## InZn<sub>3</sub>LaBa (space group P3m1, #156)
DFT-PBEsol results
DOS within ~0.4 eV of E<sub>F</sub>: 0.728 states/eV per atom
Voigt–Reuss–Hill shear modulus: 16.47 GPa
E<sub>Hill</sub>: 43.47 GPa
highest Γ-point phonon frequency of the simulation cell: 169.0 1/cm
Poisson's ratio (Hill): 0.320
v<sub>L</sub> (polycrystal): 3.146 km/s

## BaSrRuCdO6 (space group Cm)
DFT-PBEsol results
DOS within ~0.4 eV of E<sub>F</sub>: 0.402 states/eV per atom
spin polarization near the Fermi level: 73.55 %
highest Γ-point phonon frequency of the simulation cell: 716.1 1/cm
largest single-site spin moment (m<sub>max</sub>): 1.053 μB
mixing enthalpy with respect to C2/m Sr<sub>2</sub>RuCdO<sub>6</sub> and C2/m Ba<sub>2</sub>RuCdO<sub>6</sub>: 5.939 meV per atom

## W<sub>5</sub>Cr<sub>4</sub>V<sub>3</sub> (space group Imm2, #44)
DFT (LDA) results
DOS within ~0.4 eV of E<sub>F</sub>: 0.588 states/eV per atom

## BiAlO<sub>2</sub> (space group C2/m, #12)
DFT-r2SCAN results
DOS within ~0.4 eV of E<sub>F</sub>: 0.135 states/eV per atom
highest Γ-point phonon frequency of the simulation cell: 609.6 1/cm